Q: What does r2SCAN+rVV10 give for Ga/Nb-substituted SrTiO<sub>3</sub> in the perovskite structure (1 Ti-site Ga and 1 Ti-site Nb per 8 f.u.) (lowest arrangement found, stress-free, space group P1, pseudocubic axes a ≤ b ≤ c) (remark: not checked against measurements; omits the quantum motion that keeps real SrTiO3 non-polar; includes local shifts around the defects)?
A: The mean Ti polar displacement along the a axis is 0.034 Å, the site-averaged Ti polar displacement δ<sub>b</sub> is 0.032 Å and the average Ti polar off-centering along c is 0.013 Å.

Task: estimate the rev-vdW-DF2 with HSE06 band edges result for P on C's site in 4H-SiC [P63mc] (on the 2a site with 4 Si neighbours at a mean 1.89 Å, with the pure elements as reservoirs) (remark: not converged with the cell's size; not checked against measurements).
Answer: defect formation energy with E<sub>F</sub> halfway between the VBM and CBM 1.90 eV and ground-state defect charge for E<sub>F</sub> − E<sub>V</sub> = E<sub>g</sub>/2 1 e

Q: What does transition-state theory with Eckart tunneling on CCSD(T)//ωB97X-D3(BJ) give for SiF<sub>4</sub> + SiH<sub>2</sub>Cl<sub>2</sub> → SiClF<sub>3</sub> + SiH<sub>2</sub>ClF (gas-phase ligand exchange) (remark: not checked against measurements)?
A: The log10 of the high-pressure-limit rate constant (cm³ molecule⁻¹ s⁻¹) at 100 °C is -38.0, the log10 of the high-pressure-limit rate constant (cm³ molecule⁻¹ s⁻¹) at 200 °C is -33.0, the log10 of the high-pressure-limit rate constant (cm³ molecule⁻¹ s⁻¹) at 300 °C is -29.6 and the log10 of the high-pressure-limit rate constant (cm³ molecule⁻¹ s⁻¹) at 400 °C is -27.2.

Task: estimate the r2SCAN+rVV10 result for P21/c-phase Hf<sub>0.5</sub>Zr<sub>0.5</sub>O<sub>2</sub> with 6.25% of cation sites Gd, 6.25% of cation sites Sc and 3.12% of O sites vacant to compensate charge (stress-free, one quasi-random Hf14Zr14Gd2Sc2O62 cell) (remark: not checked against measurements; the polar phase is strongly distorted).
Answer: E − E_Pca2_1 -14.6 meV per formula unit

Task: estimate the rev-vdW-DF2 result for the reaction cyclo[C(C(C)2)CCC(CH3)(O)CHCH]* → cyclo[C(CC)CCC(CH3)(O)CHCH]* + C* on Ru(10-11) (remark: not checked against measurements).
Answer: reaction energy at infinite separation of the adsorbed species -0.71 eV

Task: estimate the hybrid DFT (HSE06) result for a cerium atom occupying a lead lattice site in ordered PbZr₀.₅Ti₀.₅O₃ [R3m] (on the 3a site with 9 O neighbours at a mean 2.77 Å).
Answer: nearest-neighbour Ce–O distance, charge state +2 2.17 Å, cerium displacement from the lattice site in the +2 charge state 0.56 Å, nearest-neighbour Ce–O distance, charge state +1 2.48 Å, cerium displacement from the lattice site in the +1 charge state 0.09 Å, nearest-neighbour Ce–O distance, charge state 0 2.37 Å and cerium displacement from the lattice site in the 0 charge state 0.11 Å

Task: estimate the DFT (r2SCAN) result for ZnO:Sr (P63mc, [Sr] = 2.6×10²¹ cm⁻³, 6.25% of Zn sites) (periodic array of neutral dopants, at the undoped r2SCAN lattice, no spin-orbit coupling) (remark: not checked against measurements).
Answer: root-mean-square matrix element for electron scattering by dopants, multiplied by the cell volume, at wavevector transfer 0.60 Å⁻¹ and 1.05 eV from the band edge 57 eV Å³

Task: estimate the DFT (r2SCAN) result for slip by [0001] on (01-10) in VSi2 [P6222] (between atomic planes 0.64 Å apart) (remark: not checked against measurements; this method probably overstates the magnetism).
Answer: unstable stacking fault energy γ<sub>usf</sub> with relaxation only normal to the slip plane 3021 mJ/m², fractional slip displacement at the energy maximum, relaxed only along the plane normal 0.23 and maximum restoring stress, relaxation along the plane normal only 39.52 GPa

Task: estimate the transition-state theory on r2SCAN+rVV10 result for the reaction O-H* + Mo(NtBu)2(NMe2)2 → O-Mo(NtBu)2(NMe2)* + HNMe2 (Mo(NtBu)2(NMe2)2 = bis(tert-butylimido)bis(dimethylamido)molybdenum) at a full inhibitor layer of butylphosphonic acid (bound by BuPO3H2 + OH* → PC4H10O3* + H2O; 5.4 per nm²) on amorphous Al<sub>2</sub>O<sub>3</sub> surface bearing 7.2 OH groups per nm² (1.11 nm² cell, gas at 10 Pa) (remark: not checked against measurements; crowded by its periodic images; from a constrained structure, not a true saddle; one patch of a glass that a learned potential made; the final products' energy is unknown; the reference layer relaxed to a lower form; the slab has a lower form; with estimated vibrations).
Answer: lg(r<sub>net</sub> / s⁻¹) per site, competing pathways excluded, T = 150 °C -209.9, lg(r<sub>net</sub> / s⁻¹) per site, competing pathways excluded, T = 250 °C -170.9 and lg(r<sub>net</sub> / s⁻¹) per site, competing pathways excluded, T = 350 °C -144.4

Q: What does r2SCAN+rVV10 give for the reaction La-O + HF → La-F + H-O of one molecule with one La-O bond in amorphous La2O3 (at one 2.39 Å bond picked for a low transition state and for a low product, with the attacked La bonded to 6 O, and the leaving O to 3 La at angles of 105° and 106° to the bond, in the product) (remark: a learned potential made the glass; other bonds change too; the molecule falls apart with no barrier; the attacked bond doesn't fully break)?
A: The distance of the departing oxygen atom from the attacked lanthanum atom is 2.64 Å, the distance of the molecule's fluorine atom from the attacked lanthanum atom is 2.59 Å, the separation of the migrating hydrogen from the molecule-derived fluorine is 2.58 Å and the separation between the departing oxygen and the hydrogen being transferred is 0.99 Å.

Q: What does optB88-vdW//rev-vdW-DF2 give for CH<sub>3</sub>CCH<sub>2</sub> on (110)-oriented tetragonal MoSi<sub>2</sub> with a mixed Mo/Si terminating layer (remark: the same calculation in rev-vdW-DF2 missed its lab check)?
A: The formation energy ΔE<sub>f</sub> with respect to gaseous CH<sub>4</sub> and H<sub>2</sub> is 2.10 eV.

Task: estimate the RPBE//rev-vdW-DF2 result for chd adsorbed on Mo(111) (chd: 1,3-cyclohexadiene) (remark: the same calculation in rev-vdW-DF2 missed its lab check).
Answer: surface binding energy of the adsorbate, E<sub>b</sub> (negative if bound) -0.95 eV and formation energy ΔE<sub>f</sub> with respect to gaseous CH<sub>4</sub> and H<sub>2</sub> 6.31 eV

Task: estimate the hybrid DFT (HSE06) result for substitutional P on the S site in freestanding 2H-WS<sub>2</sub> monolayer (remark: not checked against measurements).
Answer: formation energy when neutral (from black P and α-S) 2.20 eV

Q: What does hybrid DFT (HSE06) give for the (Sn<sub>Ga</sub>–O<sub>i</sub>) defect complex in InGaZnO<sub>4</sub> [P2/m] (Ga and Zn ordered in rows, charge 0, spin 1/2, about C1 symmetry, nucleus: Ga with 5 O at 1.84 to 2.06 Å, 1.84 Å from the atom with the most spin) (remark: this charge is never the stable one; the isotropic part lacks core polarization)?
A: The gallium-69 hyperfine parameter along the principal axis of weakest coupling is -56.7 MHz, the intermediate-magnitude principal value of the ⁶⁹Ga hyperfine tensor is -71.0 MHz and the largest-magnitude principal value of the ⁶⁹Ga hyperfine tensor is -71.6 MHz.

Q: What does rev-vdW-DF2 give for Rh(C<sub>2</sub>H<sub>4</sub>)<sub>2</sub>* dissociation into Rh(C<sub>2</sub>H<sub>4</sub>)* and C<sub>2</sub>H<sub>4</sub>* on Rh(211) (remark: this method missed its lab check; a pose with a barely broken bond is lower; the barrier may be too low, as DFT didn't follow the whole path; an earlier saddle may be higher)?
A: The activation energy from the adsorbed reactant is 0.43 eV.

Task: estimate the DD-RSH-CAM result for a Zn<sub>i</sub> center in zinc-blende BP (remark: this charge state isn't settled).
Answer: nearest-neighbour Zn–B distance, charge state +2 2.07 Å, nearest-neighbour Zn–B distance, charge state +1 2.06 Å and nearest-neighbour Zn–B distance, charge state 0 2.06 Å

Task: estimate the harmonic transition-state theory on RPBE//rev-vdW-DF2 result for the reaction CuI* → Cu* + I* on Cu(111).
Answer: log10 of the forward rate constant in s⁻¹ at 200 °C 10.7, log10 of the forward rate constant in s⁻¹ at 300 °C 11.0, log10 of the forward rate constant in s⁻¹ at 400 °C 11.2, log10 of the reverse rate constant in s⁻¹ at 300 °C, per site at unit coverages 11.4 and log10 of the reaction probability per incident gas molecule at 300 °C 0.0

Task: estimate the r2SCAN+rVV10 result for hydrogen adatom on amorphous Ta<sub>2</sub>O<sub>5</sub> with a surface OH density of 4.7 per nm² (coverage 0.79 per nm²) (remark: one small patch, and a learned potential made the glass; the surface is metastable, as it has a lower form).
Answer: adsorbate net charge from Bader analysis 0.63 e, adsorption-induced vacuum level shift -0.08 eV and absolute value of the Hirshfeld magnetic moment on the adsorbate 0.01 Bohr magnetons

Q: What does ωB97M-V//ωB97X-D3(BJ) give for the gas-phase ion-pair formation e⁻ + IrMe(CO)3 → Ir(CO)3⁻ + CH3⁺ + e⁻ (remark: not checked against measurements)?
A: The 0 K thermochemical limit for the reaction is 10.16 eV.

Task: estimate the HSE06 on r2SCAN geometries result for a Zn atom (neighbours O at 1.94, 1.97 and 2.04 Å; H at 1.69 Å; nearest metal Zn at 2.92 Å; 1.69 Å from the defect) at interstitial H (charge -1; as H on metal; nearest metals Zn at 1.7 Å, Zn at 1.7 Å, Ga at 2.6 Å, Zn at 2.7 Å and Ga at 3.0 Å) in amorphous multicomponent oxide with In, Ga and Zn cations in a mole ratio of 1:3:6 (remark: such values missed their lab check; a learned potential made the glass; usually not the lowest form at this charge).
Answer: zinc-67 quadrupolar coupling C_Q -18.7 MHz and asymmetry parameter η of the electric field gradient tensor 0.39

Task: estimate the harmonic transition-state theory on RPBE//rev-vdW-DF2 result for the reaction Al(CH3CH(CH2)CH3)2* + Co(tmeda)Cl2* → Al(CH3CH(CH2)CH3)2Cl* + Co(tmeda)Cl* on Al/Co-terminated CoAl(110) (tmeda: tetramethylethylenediamine) (remark: may include the slab's own magnetism; close to its periodic image, so may depend on the cell's size; no saddle, as the path falls straight to the products).
Answer: log10 k<sub>fwd</sub> (s⁻¹ per site, unit coverages) at 200 °C 12.3, log10 k<sub>fwd</sub> (s⁻¹ per site, unit coverages) at 300 °C 12.2, log10 k<sub>fwd</sub> (s⁻¹ per site, unit coverages) at 400 °C 12.2 and log10 of the reverse rate constant in s⁻¹ at 300 °C, per site at unit coverages 6.4

Task: estimate the HSE06 on r2SCAN geometries result for an O atom (of a hydroxyl; neighbours Ga at 1.88 Å (which has 4 O), In at 2.14 Å (6 O); H at 0.973 Å; 0.97 Å from the defect) at interstitial H (charge +1; as a hydroxyl; nearest metals Ga at 2.4 Å, Ga at 2.6 Å, In at 2.7 Å, Ga at 2.9 Å and Ga at 3.6 Å) in amorphous In-Ga mixed oxide with a molar In-to-Ga ratio of 1:5 (remark: such values missed their lab check; a learned potential made the glass; the sign means little, as η is near 1).
Answer: ¹⁷O quadrupole coupling C_Q (eQV_zz/h) 6.24 MHz and asymmetry parameter η of the electric field gradient tensor 0.95

Q: What does DFT (PBEsol) give for a Li<sub>i</sub> center in anatase (TiO<sub>2</sub>) (in the lowest form on its migration path) (remark: not checked against measurements)?
A: The relaxation volume in charge state +1 with the Fermi level at the valence band maximum is 3.1 Å^3 and the relaxation volume for q = +1, E<sub>F</sub> at the CBM is 1.9 Å^3.

Q: What does HISS give for a C dangling bond (backed by three Si) near the interface of SiO2 on the polar faces of 4H-SiC (0.8 Å into the 4H-SiC from interface 2, the C face, (000-1), of 4H-SiC against SiO2, total charge +1, reaction: C-H + H on an anion → bare C + H2) (remark: one path at one site in one model; the same calculation in HSE06 missed its lab check)?
A: The energy of the initial state relative to the neutral dangling bond alone, H2 in the gas and a hole at the valence edge of 4H-SiC is -3.69 eV, the energy of the transition state relative to the neutral dangling bond alone, H2 in the gas and a hole at the valence edge of 4H-SiC is 0.44 eV and the energy of the final state relative to the neutral dangling bond alone, H2 in the gas and a hole at the valence edge of 4H-SiC is 0.04 eV.